Simulation summary

compound & space group & system & functional & net spin magnetisation per cell [Bohr magnetons] & maximum local spin moment [Bohr magnetons] \\
\hline
Sr3VN3 & Cmcm & neutral V vacancy, 28-atom cell & GAM & 3 & 0.740 \\
Ta$_2$O$_5$ (ditantalum pentoxide) & Pmmn & substitutional Cr impurity at the Ta site (CrTa), 25% Cr substitution & PBEsol+U & 1 & 0.900 \\